First-principles data

r2SCAN gives FeN₂Sr (P2₁/c, No. 14) a strontium electric field gradient (Vzz) of -4.43 ×10²¹ V/m², an asymmetry parameter of the electric field gradient at Sr of 0.38, an abs(CQ) for Sr of 32.7 MHz, a max. NQR freq. (Sr) of 5.38 MHz, an iron electric field gradient (Vzz) of -2.26 ×10²¹ V/m² and an asymmetry parameter of the electric field gradient at Fe of 0.49. r2SCAN gives MgPt2Au (P4/mmm) a platinum electric field gradient (Vzz) of -7.33 ×10²¹ V/m² and an asymmetry parameter of the electric field gradient at Pt of 0.49. r²SCAN+rVV10 predicts that SrAuCrTe3 (P21/m) has a gold electric field gradient (Vzz) of 6.73 ×10²¹ V/m², an asymmetry parameter of the electric field gradient at Au of 0.61, an abs(CQ) for Au of 89.0 MHz and a max. NQR freq. (Au) of 47.2 MHz. r2SCAN gives Au₂GeMg₄ (R-3m, No. 166) a gold electric field gradient (Vzz) of 1.69 ×10²¹ V/m², an asymmetry parameter of the electric field gradient at Au of 0.00, an abs(CQ) for Au of 22.3 MHz and a max. NQR freq. (Au) of 11.2 MHz.